DFT results

B3LYP-D4/C-PCM with no outer waters gives [TaOCl(OH)4]2- in aqueous media (singlet state, distorted octahedral geometry) a d(Ta–Cl) of 2.830 Å, a Ta–O(oxido) bond length of 1.781 Å and a Ta–OOH distance of 2.028 Å.